{"formula": "amorphous Al2O3 with 7.2 OH groups/nm²", "case": "I atom (bonded to Si; accepting an H bond from O; one of 3 alike) of intact adsorbed SiI4, surface concentration Γ = 0.90 nm⁻²", "xc": "PBEsol ΔSCF on r2SCAN+rVV10 geometries", "remark": "its lab check passed, but had no case like this; one small patch, and a learned potential made the glass; the surface is metastable, as it has a lower form; at best metastable, as a reacted form is lower", "core-level I 3d5/2 binding energy (from the vacuum level of the adsorbate-free surface, calibrated to one measured line) [eV]": 624.40}
{"formula": "OH-terminated a-WO3 (4.1 OH/nm²) as a model for tungsten native oxide", "case": "bis(cyclopentadienyl)ruthenium adsorbed, supercell area 1.46 nm², p_gas = 10 Pa", "xc": "transition-state theory on rev-vdW-DF2//r2SCAN+rVV10", "remark": "not checked against measurements; one patch of a glass that a learned potential made", "log10 of the equilibrium fractional coverage by the intact molecule, ignoring reactions (250 °C)": -5.6}
{"formula": "gas-phase reaction ZrEt3 → ZrEt2 + Et", "xc": "a collision-limit estimate on CCSD(T)//PBE0-D3(BJ)", "remark": "not checked against measurements; a ground state's spin is unsure", "log10 of an upper bound on the high-pressure rate constant in s⁻¹ (200 °C)": -12.4, "log10 of an upper bound on the high-pressure rate constant in s⁻¹ (300 °C)": -7.0, "log10 of an upper bound on the high-pressure rate constant in s⁻¹ (400 °C)": -3.3}
{"formula": "O at the Ru(0001)/bcc Ta(110) coincidence interface", "case": "one solute per 0.76 nm² of interface, lattice-matched at 6:5 surface cells with a 19.5° twist, mismatch strain of 0.2% and -1.8% taken up by Ta", "xc": "r2SCAN", "remark": "not checked against measurements; an idealized interface, with no sites tried inside the Ta; the conductor would break within itself first", "free-surface segregation energy from an interstitial site in bulk Ru (negative if bound) (solute on the Ta fracture surface) [eV]": -6.41}